tetragonal Sr₂Sb₃ [I4/mmm, #139] by r2SCAN meta-GGA -> magnetic moment per atom 0.00 μB/atom
tetragonal NaCoS₂ [I-42d, #122] by DFT (PBE) -> magnetic moment per atom 0.00 μB/atom